{"formula": "(110) face of tungsten with a half monolayer of atomic oxygen adsorbed in threefold hollow positions (2×1 periodicity)", "case": "MoCl5 adsorbed on a full inhibitor layer of (dimethylamino)trimethylsilane (bound by SiMe3(NMe2) → SiC3H9* + C2H6N*; 1.2 per nm²), less one molecule per cell,, 1.70 nm² cell", "xc": "r2SCAN+rVV10", "remark": "not checked against measurements", "adsorption energy of the intact molecule, negative when bound [eV]": -3.75}
{"formula": "pristine TiN(100)", "case": "MoO2Cl2 adsorbed on a full inhibitor layer of 1-octanethiol (bound by OctSH → C8H17S* + ½ H2; 5.6 per nm²), 1.78 nm² cell", "xc": "r2SCAN+rVV10", "remark": "not checked against measurements; its electronic state is in doubt", "adsorption energy of the intact molecule, negative when bound [eV]": -0.35}
{"formula": "a-SiO2 (4.1 OH/nm²)", "case": "MoO2Cl2 adsorbed on a full inhibitor layer of benzoic acid (bound by PhCOOH + OH* → C7H5O2* + H2O; 3.4 per nm²), 1.45 nm² cell", "xc": "ωB97M-V//r2SCAN+rVV10", "remark": "not checked against measurements; one patch of a glass that a learned potential made; the slab has a lower form", "adsorption energy of the intact molecule, negative when bound [eV]": -0.53}
{"formula": "AlN(0001), with NH2 on three in four of the top Al atoms and NH3 on the rest, carrying the product of Mo(C6H6)2 → Mo(C6H6)* + C6H6", "case": "H2 adsorbed, 1.00 nm² cell", "xc": "r2SCAN+rVV10", "remark": "not checked against measurements; the polar slab has an unscreened field; the precursor's own reaction is doubtful", "adsorption energy of the intact molecule, negative when bound [eV]": -0.05}
{"formula": "hydroxylated monoclinic HfO2(-111), with 2.3 terminal OH and 2.3 bridging OH per nm²", "case": "tricarbonyl(2,3-dimethylbutadiene)ruthenium adsorbed, 1.31 nm² cell", "xc": "HSE06-D3(BJ)//r2SCAN+rVV10", "remark": "not checked against measurements", "adsorption energy of the intact molecule, negative when bound [eV]": -1.12}
{"formula": "Ru(0001) with 1 ML of H in fcc hollow sites", "case": "tricarbonyl(2,3-dimethylbutadiene)ruthenium adsorbed, 1.01 nm² cell", "xc": "RPBE//r2SCAN+rVV10", "remark": "not checked against measurements", "adsorption energy of the intact molecule, negative when bound [eV]": 0.38}
{"formula": "clean (111) surface of copper", "case": "AlCl3 adsorbed on a full inhibitor layer of aniline (bound by aniline → C6H6N* + ½ H2; 5.4 per nm²), less one molecule per cell,, 1.48 nm² cell", "xc": "rev-vdW-DF2//r2SCAN+rVV10", "remark": "not checked against measurements; it binds more strongly between the inhibitors", "adsorption energy of the intact molecule, negative when bound [eV]": -0.85}